First-principles data

Q: What does HSE06 give for V_O in a monoclinic-HfO2(010) stack between TiN(001) electrodes (in m-HfO2, 9.9 Å from the outermost atomic plane of the electrode at interface 1, coordinated by 3 Hf, 9.4×10¹³ cm⁻²) (remark: one site in one model)?
A: The charge state at the electrode Fermi level is 0.00 e, the defect-to-electrode electron transfer (Bader charge analysis) is 0.00 and the shortest Hf···Hf distance across the vacancy site is 3.28 Å.